LAK with a full core hole on r2SCAN geometries run on a-InGaZnO4 (low density, 4.75 g/cc), O atom (neighbours Ga at 1.80 Å (which has 4 O), Zn at 1.91 Å (4 O), In at 2.10 Å (5 O)), pristine, quenched model 2, 1 eV broadening, energies calibrated against the measured ZnO peak (remark: such values missed their lab check; a learned potential made the glass) finished: O K-edge onset energy (σ = 0.25 Mb) = 531.82 eV, center of mass of the O K-edge XAS spectrum between 528 and 548 eV = 538.64 eV, photon energy of the 1st of 2 absorption maxima at the oxygen K edge = 533.8 eV, O K-edge photoabsorption peak location (no. 2 of 2) = 544.9 eV